Computed values

We ran DFT-r2SCAN on the recoil ejection of AlF from the surface of initially bare Al(100), then modified (added F: 0.8 per nm²) (kick along the outward normal to the group AlF as a whole with ligands that it shared with its neighbours, which has 8 Al-Al and 1 F-Al bonds to the surface and whose Al lies 1.16 Å below the highest atom, 1.27 nm² cell at 0 K) and found that its mean Al-Al bond length between it and the surface before the kick is 2.86 Å, its pre-recoil F–Al bond distance between the kicked species and the surface is 1.86 Å, its r(Al–F) within the group, before the kick is 1.87 Å, its total Bader charge of the group before recoil is -0.43 e, its q(Al) of the kicked atom (Bader partitioning, before recoil) is 0.55 e and its average Bader charge on the bonded Al neighbours prior to recoil is 0.06 e.